DFT results

crystal & case & theory & mean d_W-W to the surface prior to the kick [Å] & pre-kick W-F surface-attachment bond length [Å] & pre-kick Bader charge of the kicked W [e] & mean partial charge from Bader analysis on the fluorine attached to it before momentum transfer [e] & mean partial charge from Bader analysis on the tungsten attached to it before momentum transfer [e] \\
\hline
initially clean W(110) with 4.7 F atoms added per nm² & recoil ejection of W from the surface, 0 K, 0.85 nm² cell, W kicked outward along the normal, 10 W-W and 1 W-F bonds to the surface, 1.59 Å below the topmost atom & r2SCAN meta-GGA & 2.89 & 2.24 & 0.16 & -0.71 & 0.13 \\